DFT results

Calculations on Ti on Al's site next to interstitial H in wurtzite AlN (P63mc) (charge -2, spin 1, about Cs symmetry, nucleus: Al with 4 N at 1.84 to 1.93 Å, 3.04 Å from the atom with the most spin, mean of 2 alike) with PBEsol on HSE06 geometries (remark: the isotropic part lacks core polarization) yield an a_iso(²⁷Al) of 0.72 MHz and a ²⁷Al anisotropic hyperfine constant b (A∥ = a + 2b) of 1.33 MHz.